First-principles data

[transition-state theory on rev-vdW-DF2//r2SCAN+rVV10] bare Cu(111), methanethiol adsorbed, 0.88 nm² cell (remark: this method missed its lab check on desorption): Arrhenius parameter Ea of molecular desorption at 250 °C = 0.58 eV, log10 of the molecular desorption rate constant in s⁻¹ at 150 °C = 9.0, log10 of the molecular desorption rate constant in s⁻¹ at 250 °C = 10.3, log10 of the molecular desorption rate constant in s⁻¹ at 350 °C = 11.2, log10 of the molecular desorption rate constant in s⁻¹ at 450 °C = 11.8